First-principles data

When Mg2CrB6 (space group P6/mmm) is calculated with DFT-r2SCAN, the net magnetic moment is 0.00 μB/atom.

We ran DFT-PBEsol on Na2Li4Br3Cl3 (space group Cm) and found that its net magnetic moment is 0.00 μB/atom.

When Ta3O7F (space group Cmm2) is calculated with HSE06+D3, the net magnetic moment is 0.00 μB/atom.

We ran DFT-r2SCAN on NiBeSi (space group Pnma) and found that its net magnetic moment is 0.00 μB/atom.

When Cu2ZnSiTe4 (space group Pmm2) is calculated with r2SCAN+rVV10, the net magnetic moment is 0.00 μB/atom.

We ran DFT-r2SCAN on Co4BeGaSi2 (space group R-3m) (remark: the magnetic order is undecided) and found that its net magnetic moment is 0.23 μB/atom.

We ran DFT-r2SCAN on Li2ZnTeSe (space group R3m) and found that its net magnetic moment is 0.00 μB/atom.

When LiHgAlF6 (space group P-31c) is calculated with DFT-r2SCAN, the net magnetic moment is 0.00 μB/atom.